| formula | method | remark | hole barrier [eV] |
|---|---|---|---|
| largely disordered Al3Y/HfO2, with 7 interfacial O atoms per nm² | r²SCAN with HSE06 band edges | a learned potential made the glass; doubtful | 4.617 |